C10H10Cl6CoN2 in #2
functional: r2SCAN+rVV10
energy of formation: -0.28 eV per atom

CdCsLaO3 in #11
functional: r2SCAN
energy of formation: -2.21 eV per atom

BaNiCo3O8 in R-3m
functional: r2SCAN+U
energy of formation: -1.38 eV per atom

Al6VZr in #123
functional: r2SCAN
energy of formation: -0.40 eV per atom

MgZn in #62
functional: r2SCAN
energy of formation: -0.08 eV per atom
observed: MgZn (phase not stated): formation enthalpy -17.6 kJ/mol, or -0.0912 eV/atom

AsPaTe in #139
functional: r2SCAN+rVV10
energy of formation: -1.06 eV per atom

SiY2 in #189
functional: r2SCAN
energy of formation: -0.66 eV per atom

LaPt2Sr in #123
functional: r2SCAN
energy of formation: -1.05 eV per atom

Ni2P2Tb in #139
functional: r2SCAN
energy of formation: -1.11 eV per atom

CoCs2I4 in #62
functional: r2SCAN+U+rVV10
energy of formation: -1.19 eV per atom

CuLiN2Sr2 in #136
functional: r2SCAN
energy of formation: -0.61 eV per atom

Na2Tm2US6 in C2/m
functional: r2SCAN
energy of formation: -2.04 eV per atom